First-principles data

compound	symmetry	method	remark	mixing enthalpy with respect to P2/c LuTaO4 and P2/c LuNbO4 [meV per atom]
NbTaLu2O8	#3	hybrid DFT (HSE06)	doubtful: it includes the strain energy of another functional's geometry	0.615